With r2SCAN molecular dynamics, we obtain for the recoil ejection of W from the surface of surface obtained by adding 4.7 F atoms per nm² to bare W(110) (kick along the outward normal to W, 10 W-W and 1 W-F bonds to the surface, 1.59 Å below the highest atom, 0.85 nm² cell at 0 K, one trajectory at 11.67 eV recoil) a force pulling the W back (at 15.73 fs) of 4.47 eV/Å, a force pulling the W back (at 33.07 fs) of 3.74 eV/Å, a force pulling the W back (at 49.13 fs) of 2.99 eV/Å, a force pulling the W back (at 72.01 fs) of 3.27 eV/Å, a force pulling the W back (at 94.9 fs) of 2.31 eV/Å and a force pulling the W back (at 124.32 fs) of 2.11 eV/Å.